First-principles data

Compound & Case & Method & Remark & Result \\
\hline
Si(001)/SiO$_{2}$ interface with interstitial H, graded model & 0.84×10¹⁴ per cm² & DFT-r2SCAN & another sort of site lies lower; an idealized interface; this method failed its lab check & ΔE$_{seg}$ (bulk Si → interface) -0.19 eV; ΔV$_{dopant}$ (electron energy, SiO$_{2}$ − Si) -0.25 eV \\
NiSi$_{0.5}$Ge$_{0.5}$(10-1)/Si$_{0.5}$Ge$_{0.5}$(111) interface with In substituted for Ge or Si & 1.88×10¹⁴ per cm² & DFT-HSE06 & an idealized interface; the same calculation in r2SCAN failed its lab check & segregation energy E$_{seg}$ from the Si$_{0.5}$Ge$_{0.5}$ interior -1.48 eV; segregation energy E$_{seg}$ from the NiSi$_{0.5}$Ge$_{0.5}$ interior -0.70 eV; energy of partitioning from Si$_{0.5}$Ge$_{0.5}$ into NiSi$_{0.5}$Ge$_{0.5}$ -0.78 eV; dopant-induced shift of the electron Schottky barrier 0.11 eV \\
S_As at the TiN(001)/In$_{0.5}$Ga$_{0.5}$As(001) interface & 1.44×10¹⁴ per cm² & DFT-HSE06 & the reference site may not be converged; an idealized interface; the same calculation in r2SCAN failed its lab check on Si and Ge & segregation energy E$_{seg}$ from the In$_{0.5}$Ga$_{0.5}$As interior -1.29 eV \\
Se in place of Ge or Si at the interface of Ge on Si(110) & 1.59×10¹⁴ per cm² & DFT-HSE06 & - & ΔE$_{seg}$ (bulk Si → interface) -0.16 eV; ΔE$_{seg}$ (bulk Ge → interface) 0.04 eV; transfer energy from bulk Si to bulk Ge -0.20 eV \\